Crystal  Case  Functional  Remark  Fermi level, counted upwards from the conduction band minimum, at which the ion takes two electrons and parts into a neutral O vacancy and a distant ion (charge +1) [eV]
fluorine incorporated in place of oxygen in an amorphous In-Ga-O network (In-to-Ga ratio of 3 to 1)  site: O, original bonds: O–Ga 1.84 Å, O–Ga 1.88 Å, O–In 2.18 Å  DFT (r2SCAN)  a learned potential made the glass; not checked against measurements; one site in one model  0.95
O-site F dopant in amorphous InGaZnO (In/Ga/Zn = 3/2/1)  at an O site originally bonded to Ga at 1.88 Å, Zn at 2.15 Å, In at 2.17 Å, Ga at 2.25 Å  DD-PBE0  a learned potential made the glass; not checked against measurements; one site in one model  0.03
O-site F dopant in amorphous InGaZnO (In/Ga/Zn = 2/1/3)  on the O site with neighbors In (2.05 Å), Zn (2.16 Å), In (2.28 Å) and In (2.29 Å) in the pristine host  hybrid DFT (HSE06)  a learned potential made the glass; not checked against measurements; one site in one model  0.77
O-site F dopant in amorphous InGaZnO (In/Ga/Zn = 4/1/1)  oxygen site, original nearest neighbors: Zn 2.02 Å, In 2.16 Å, In 2.16 Å, In 2.39 Å  HISS  a learned potential made the glass; not checked against measurements; one site in one model  0.56
amorphous InGaZnO4 (quenching rate = 3 K/ps) with one O atom replaced by Cl  O site originally coordinated by Zn (1.99 Å) and two In (2.03 and 2.05 Å)  DFT (r2SCAN)  a learned potential made the glass; not checked against measurements; one site in one model; may include the glass's own relaxation  0.45
chlorine incorporated in place of oxygen in an amorphous In-Ga-O network (In-to-Ga ratio of 1 to 2)  O site originally coordinated by Ga (1.82 Å) and two In (2.10 and 2.21 Å)  HISS  a learned potential made the glass; not checked against measurements; one site in one model  0.47
O-site F dopant in amorphous InGaZnO (In/Ga/Zn = 1/3/6)  on a fourfold-coordinated O site with Zn neighbors at 1.97, 1.97, 1.98 and 2.07 Å in the defect-free host  hybrid DFT (HSE06)  a learned potential made the glass; not checked against measurements; one site in one model  0.52
F on O's site in amorphous In-Ga-Zn oxide (In:Ga:Zn = 3:1:1)  at an O site originally bonded to Zn at 1.96 Å, Zn at 2.06 Å, In at 2.08 Å, Zn at 2.14 Å  HISS  a learned potential made the glass; not checked against measurements; one site in one model  0.71